With LDA, we obtain for Ba2ZnMg [Imm2] (on the lattice of Ba2ZnAl) a mean magnitude of the group velocity on the Fermi surface of 3.483 10⁵ m/s.
Calculations on MnNi7 [Cmmm, no. 65] with PET-OMat-S (machine-learned potential) yield a lowest optical phonon frequency at Γ (imaginary shown as negative) of 147.6 cm⁻¹.